Computed values

Calculations on BiMgO6Sb (P42nm, #102) with the Wannier-Mott model (on r²SCAN's masses and permittivity) (remark: by the Wannier-Mott model) yield a calculated excitonic binding energy entering the optical bandgap of 0.13 eV.

Calculations on Si3O5S (C2/m) with HSE06 yield a calculated lowest direct bandgap of 5.73 eV.

With PBEsol, we obtain for ordered NiGa0.5Al0.5 (P4/mmm, #123) a rigidity modulus of 64 GPa and a Young's modulus E of 171 GPa.

With r2SCAN, we obtain for the (001) surface plane of Co2CuHfInSn2Ta2 (Imm2, #44) (nonmagnetic calculation) (remark: may be polar) a surface formation energy of 2.24 J/m².

Calculations on As2Mg2O7 (P21/c, #14) with LDA yield a calculated energy band gap of 3.02 eV.

Calculations on Li2MgSiTe4 (Pc) with HSE06 yield a calculated energy band gap of 2.52 eV.

Calculations on AlCuMgO3 (R3m, #160) with r2SCAN yield a D_calc of 4.48 g/cm3 and a cohesive energy of 5.35 eV/atom.

Calculations on the (001) surface of Cr2NbO3 (P4/mmm) with RPBE yield an energy of nitrogen adsorption with the revised Perdew–Burke–Ernzerhof (RPBE) functional of -1.71 eV.

With r²SCAN+rVV10, against HSE06's band edges, we obtain for the point defect H_i in Sc2Se4Sn (Pnma, #62) a donor depth below Ec of 0.43 eV, an acceptor CTL w.r.t. VBM of 1.06 eV, an ionisation energy of the defect's deepest level with respect to the closer band edge of 0.43 eV and a formation energy of H_i⁺ at the VBM of 0.52 eV.

With PBEsol, we obtain for MgPbPdPt (Cmcm, #63) a V/N of 18.1 Å^3/atom.

Calculations on Be7Cu16GeSi7SnTe32 (P-42m, #111) with HSEsol yield a calculated energy band gap of 0.35 eV.

With r²SCAN+rVV10, we obtain for Mn2Th (P6/mmm, #191) a V/N of 21.7 Å^3/atom.

With PBEsol, we obtain for CsPd2As2 (C2/m) an incompressibility of 36 GPa.

With r2SCAN, we obtain for O5ReSc (Pnma, #62) a formation energy per atom of -2.40 eV/atom.

Calculations on Ba3BrNbO6Sc (P4/nmm, #129) with r²SCAN+rVV10 (remark: the magnetic order is undecided) yield a maximum on-site magnetic moment of 0.30 Bohr magnetons, a magnetization of 0.00 T, a Fermi-level spin polarization magnitude of 0.00 % and a ferromagnetic stabilization energy relative to the lowest competing magnetic order of -4 meV per magnetic atom.

Calculations on AsTi (P63/mmc, #194) with r2SCAN yield a V/N of 17.3 Å^3/atom.

Calculations on Rb2ClF·2H2O (Pmm2, #25) with r2SCAN yield a D_calc of 2.48 g/cm3, an energy above the lowest-energy combination of other phases of 37 meV atom⁻¹ and a cohesive energy of 3.49 eV/atom.

With r2SCAN, we obtain for the (101) surface plane of Al2GaN5SiZn (P21, #4) a surface formation energy of 1.91 J/m².

With r2SCAN, we obtain for Rb3AsSe4 (Pnma) a formation energy per atom of -0.99 eV/atom.

With r²SCAN+U, we obtain for Ca8Cu7F32Pb (P1, #1) a rigidity modulus of 33 GPa and a Young's modulus E of 87 GPa.

Calculations on Er2K3RhS6 (C2/m, #12) with r2SCAN yield an incompressibility of 53 GPa.

With r²SCAN+rVV10, we obtain for the (001) surface plane of CrO15Re2Ta2 (C2, #5) a depth of the valence band maximum below the vacuum level in semilocal DFT of 9.13 eV and an electron affinity χ from a semilocal functional of 7.48 eV.

Calculations on Sb3Sc4Te (Cmmm, #65) with r²SCAN+rVV10 yield a V/N of 25.1 Å^3/atom.

With r2SCAN, we obtain for Be2Br4S2Si (Ibam, #72) a calculated energy band gap of 3.64 eV.